1. CHNH(a) → CNH(a) + H(a) on the Si-terminated (112) face of the tetragonal polymorph of WSi₂: RPBE//rev-vdW-DF2 (remark: not checked against measurements; the surface itself rearranges) ΔE_rxn (species adsorbed separately) 0.11 eV
2. amorphous indium gallium oxide with an atomic In:Ga ratio of 1:1, In atom (bonded to 6 O at 2.10 to 2.32 Å), quenched sample no. 2, free of defects: DFT-r2SCAN (remark: such values missed their lab check, which had only other elements; a learned potential made the glass) ¹¹⁵In NMR quadrupolar coupling parameter C_Q 176 MHz, asymmetry parameter of the nuclear quadrupole interaction 0.86
3. gaseous MoOCl2: r²SCAN-D4//ωB97X-D3(BJ) (remark: the singlet is spin-contaminated, so the true gap may be twice this) singlet–triplet gap (ES − ET) 24.1 kJ/mol
4. gas-phase conversion of SiH(CH₃)₃ to Si(CH₃)₃(OCHO) via protonolysis by HCOOH with release of H₂: PW6B95-D3(BJ)//ωB97X-D3(BJ) heat of reaction ΔH at 298 K -96.9 kJ/mol
5. monoclinic ZrO₂, substitutional Mg impurity at the Zr site (Mg_Zr), charge 0, atom: Mg with 7 O at 2.04 to 2.36 Å, part of the defect: DFT-r2SCAN ground-state partial charge on magnesium from Bader analysis 1.71 e
6. initially bare Mo(110), after adsorbing 1.2 F per nm², 0.84 nm² cell: r²SCAN+rVV10 mean Bader charge before modification of surface Mo bonded to 1 F of the added atoms -0.07 e, final-state mean Bader charge of surface molybdenum bonded to 1 added F 0.14 e, avg. Mo-Mo back bond length, surface before modification, intact bonds, surface Mo with 1 added F 2.695 Å, ⟨d(Mo–Mo)⟩ of the intact back bonds after modification for surface Mo bonded to 1 of the added F atoms 2.717 Å
7. amorphous InGaZnO4 with 6.9 OH per nm², reaction O-H* + SiCl4 → O-SiCl3* + HCl (first ligand exchange), 1.16 nm² cell: r²SCAN+rVV10 (remark: one patch of a glass that a learned potential made) Si–O interatomic distance for the new bond in the product structure 1.58 Å
8. an isolated pair of neutral H and Cl atoms, lowest electronic state found, relative to the separate atoms: scalar-relativistic r²SCAN (remark: not checked against measurements) interaction energy ΔE_int at 0.6 Å 31.20 eV, interaction energy ΔE_int at 0.7 Å 14.95 eV, interaction energy ΔE_int at 0.8 Å 5.665 eV, interaction energy ΔE_int at 0.9 Å 0.424 eV, interaction energy ΔE_int at 1 Å -2.437 eV, interaction energy ΔE_int at 1.1 Å -3.882 eV
9. Al₃Ta (space group I4/mmm), C substituting for Ta in an off-center position, D0_22 structure: DFT-PBEsol (remark: not checked against measurements; a host atom left its site as it relaxed) formation energy above that of the most favorable C site, at the Al-rich extreme where the formation energy of a native defect falls to zero 0.06 eV, formation energy above that of the most favorable C site, at the Ta-rich extreme where the formation energy of a native defect falls to zero 2.32 eV, formation energy relative to the most stable C site, at the midpoint of the chemical potential range 1.19 eV
10. LuSi (space group Cmcm), 0.2 at.% excess Si: PBEsol + transition-state theory with r²SCAN vibrations (remark: the same calculation in r2SCAN missed its lab check on diffusion in compounds; a lower path may exist) activation energy for net-transport (not tracer) diffusion of Si along the b axis at 300 °C 2.76 eV, lg D of Si parallel to b at 100 °C, mass-transport diffusivity rather than tracer diffusivity, D in cm² s⁻¹ -42.8, lg D of Si parallel to b at 300 °C, mass-transport diffusivity rather than tracer diffusivity, D in cm² s⁻¹ -29.9, lg D of Si parallel to b at 400 °C, mass-transport diffusivity rather than tracer diffusivity, D in cm² s⁻¹ -26.2
11. GaN(0001) with an overlayer of Al₂SiO₅, O atom (bonded to 1 Si at 1.64 Å and 2 Al at 1.75 to 1.94 Å; 1.3 Å into the amorphous Al2SiO5 from the interface at the N face (000-1) of GaN) in a stack: PBEsol ΔSCF on HSE06 geometries (remark: atoms' shifts narrowly missed their lab check; one small model of the interface) O 1s binding energy shift relative to the average inside the amorphous Al₂SiO₅ 0.12 eV, initial-state component of the oxygen 1s chemical shift from the mean peak position inside the amorphous Al₂SiO₅ 0.28 eV, O 1s binding-energy shift due to final-state effects (reference: average line inside the amorphous Al₂SiO₅ film) -0.16 eV
12. methylated amorphous SiO2 (a model of SiOCH), with 2.8 Si-CH3 and 1.4 OH per nm², carrying the product of O-H* + Ru(C6H6)(chd) → O-Ru(C6H6)(chd·H)*, reaction Ru(C6H6)(chd·H)* + H2 → Ru(chd·H)(H2)* + C6H6 (with further changes of bonds), 1.45 nm² cell, gas at 10 Pa: transition-state theory on rev-vdW-DF2//r²SCAN+rVV10 (remark: not checked against measurements; a lower path may exist; one patch of a glass that a learned potential made; other bonds change too; the slab may have a lower form) log10 of the reverse rate constant in s⁻¹ at 250 °C 8.3